Computed values

Compound	Symmetry	System	Theory	Remark	Surface formation energy [J m-2]
monoclinic CsAlSe2	C2/c, No. 15	(001) face, 16.6 Å thick layer	WC	doubtful: it includes the strain energy of another functional's geometry	0.44
cubic ZrRhCuIn	F-43m, No. 216	(110) face, 4.5 Å thick layer	PBEsol	-	1.62
ZnMoN2	P63mc	(11-20) surface, 7.2 Å film	SG4	doubtful: it includes the strain energy of another functional's geometry	2.71
RhPt2	I41/amd	(001) surface, 5.8 Å film	WC	doubtful: it includes the strain energy of another functional's geometry	2.53